{"compound": "hydroxylated hexagonal La2O3(0001) surface with 10.0 OH/nm²", "system": "band of the antisymmetric La-O stretch of O bonded to three La and Mo (mixed with the bend of OH bonded to three La; skeletal bend at Mo bonded to Cl and four O; one mode per cell) at the reacting site after the step O-H* + MoO2Cl2 → O-MoO2Cl* + HCl, supercell cross-section 1.2 nm²", "method": "r²SCAN+rVV10", "remark": "one of several forms of this termination; the product may have lower forms", "mean length of the stretching bonds [Å]": 2.580, "Cartesian force constant between the bond's two atoms (along the bond) [eV/Å²]": 1.2}
{"compound": "Ga3AlP4", "space_group": "P-43m", "system": "Cr interstitial defect, ordered alloy", "method": "HSE06", "remark": "a lower state may be missing; a less sure level; may be too deep; less sure for a partly filled d or f shell; this method missed its lab check", "transition level above valence band (+1/0) [eV]": 2.20, "transition level below conduction band (+1/0) [eV]": 0.08}
{"compound": "amorphous Ga2O3", "system": "O atom (bonded to 3 Ga at 1.84 to 1.89 Å) (the 4th highest in coupling of 4 such), defect-free, quenched sample 5", "method": "LAK on r²SCAN geometries", "remark": "such values missed their lab check; a learned potential made the glass", "quadrupole coupling C_Q of ¹⁷O [MHz]": 3.19}
{"compound": "gaseous GaMe2(OEt)", "system": "name: ethoxodimethylgallium", "method": "G0W0@ωB97X-D3(BJ)//ωB97X-D3(BJ)", "binding energy of occupied level 1 (counted from the highest, with levels of like energy grouped) [eV]": 9.9}
{"compound": "alpha-Al2O3", "system": "Mg-N pair (Mg_Al–N_O), lowest-energy configuration for each charge state", "method": "HSE06", "remark": "the supercell may bias an open shell's anisotropy; not checked against measurements", "lowest principal value of the elastic dipole (positive if it expands the crystal) (charge +1, Fermi level at the valence band top) [eV]": 5.7, "middle principal value of the elastic dipole (positive if it expands the crystal) (charge +1, Fermi level at the valence band top) [eV]": 13.9, "highest principal value of the elastic dipole (positive if it expands the crystal) (charge +1, Fermi level at the valence band top) [eV]": 21.7}
{"compound": "first intermediate in the aqueous oxidation of the Si-Si bond of SiHF2-SiH3 (a cluster model of silicon) by ClO⁻", "system": "3 further explicit waters, etchant at 1 mol/L, multistep oxidation; at this point: adduct", "method": "B3LYP-D4/C-PCM", "Si-Si distance (bond to the leaving group) [Å]": 2.352, "Si-O distance (new bond) [Å]": 1.894, "angle between the new bond and the bond to the leaving group [degrees]": 91}
{"compound": "single Co adatom on the Ru(0001) surface whose outermost layer is one-quarter Zn", "method": "PBEsol", "remark": "the same calculation in r2SCAN+rVV10 missed its lab check on metal adatoms; the added element's arrangement is assumed", "adsorption energy from the free atom (negative if bound) [eV]": -4.901}
{"compound": "amorphous In-Ga-Zn-O (In:Ga:Zn = 1:3:2)", "system": "O atom (bonded to 1 Ga and 2 Zn; to 1 Ga and 3 Zn without the defect; 2.96 Å from the defect) at an O vacancy holding one H (charge +1; as H on metal; the missing O was bonded to 1 Ga and 3 Zn; nearest metals Zn at 1.9 Å, Zn at 1.9 Å, Ga at 2.4 Å, Zn at 3.0 Å and Ga at 3.4 Å)", "method": "HSE06 on r²SCAN geometries", "remark": "such values missed their lab check; a learned potential made the glass", "quadrupole coupling C_Q of ¹⁷O [MHz]": 4.53}
{"compound": "protolytic elimination of HBr from MoO2(NH2)Br + NH3 to form MoO2(NH2)2 in the gas phase", "method": "transition-state theory with Eckart tunneling on ωB97M-V//ωB97X-D3(BJ)", "remark": "this method missed its lab check on rates", "log10 of the reaction probability per collision (100 °C, high-pressure limit)": -12.3, "log10 of the reaction probability per collision (200 °C, high-pressure limit)": -10.6, "log10 of the reaction probability per collision (300 °C, high-pressure limit)": -9.5, "log10 of the reaction probability per collision (400 °C, high-pressure limit)": -8.7}
{"compound": "Cu_In + H near the interface of amorphous HfO2 on amorphous In2O3", "system": "3.2 Å into the a-In2O3 from interface 1", "method": "HSE06", "remark": "one site in one model; shallow levels aren't counted; includes a wider rearrangement of the stack; a more oxidized form may be more stable; its depth differs with its charge", "stable charge with the Fermi level at the VBM of amorphous In2O3 [e]": 4, "stable charge with the Fermi level at the CBM of amorphous In2O3 [e]": 0.00}
{"compound": "monoclinic HfO2", "system": "Ca-Nb pair (Ca_Hf–Nb_Hf), charge 0, spin 1/2, about C1 symmetry, nucleus: Nb with 7 O at 1.86 to 2.32 Å, part of the defect, 3.73 Å from the atom with the most spin", "method": "DD-PBE0 on HSE06 geometries", "remark": "this charge is never the stable one", "net spin on the atom (in its Voronoi cell) [electrons]": -0.001}
{"compound": "Li+P co-substituted AlN in the zinc blende structure (cation site fractions: Li 16.7%, P 16.7%)", "system": "unstressed, disorder represented by a single Al32Li8P8N48 quasirandom cell", "method": "r²SCAN+rVV10", "volume per cation site [Å³]": 20.26}
{"compound": "4H-SiC", "system": "Si-N pair (Si_C–N_i), lowest-energy configuration for each charge state", "method": "HSE06", "remark": "the pair may not be bound; not checked against measurements", "relaxation volume (charge -1, Fermi level at the valence band top) [Å³]": 25.7, "relaxation volume (charge -1, Fermi level at the conduction band bottom) [Å³]": 25.4, "slope of the formation energy with tensile biaxial strain in the (001) plane (charge -1, Fermi level at the valence band top) [meV/%]": -702, "slope of the formation energy with tensile strain under uniaxial stress along [100] (charge -1, Fermi level at the valence band top, minimum over orientations) [meV/%]": -360, "slope of the formation energy with tensile strain under uniaxial stress along [100] (charge -1, Fermi level at the valence band top, maximum over orientations) [meV/%]": -207}
{"compound": "(0001)-oriented β-Si3N4 with surface concentrations of 6.0 × 10¹⁴ NH2/cm² and 6.0 × 10¹⁴ NH/cm²", "system": "C atom (in C2H10N3Si; bonded to 3 H and N; one of 2 alike) of the adsorbed product of the step N-SiH(NMe2)2* + N2H4 → N-SiH(NMe2)(NHNH2)* + HNMe2 (earlier: SiH(NMe2)3 binds at N-H and loses NMe2 as HNMe2), adsorbed at an areal density of 0.67/nm²", "method": "r²SCAN on r²SCAN+rVV10 geometries", "remark": "the product may have lower forms", "Bader charge of C (ground state) [e]": 0.37, "Bader charge of C (with the core hole, counting its charge) [e]": -0.76, "adsorbate's gain of Bader electrons with the core hole (which overstates the charge transfer)": 0.09, "range of the initial-state C 1s shifts over the like atoms (highest less lowest) [eV]": 0.08}
{"compound": "gaseous MgPhCl", "system": "name: chloro(phenyl)magnesium", "method": "ωB97M-V//ωB97X-D3(BJ)", "C 2p share of the orbital emptied by vertical ionization [%]": 99, "root-mean-square radius of the orbital emptied by vertical ionization [Å]": 1.8}
{"compound": "gaseous Mo(CH3O)Br3", "method": "PW6B95-D3(BJ)//ωB97X-D3(BJ)", "remark": "the singlet is spin-contaminated, so the true gap may be twice this", "energy of the singlet relative to the triplet [kJ/mol]": 31.6}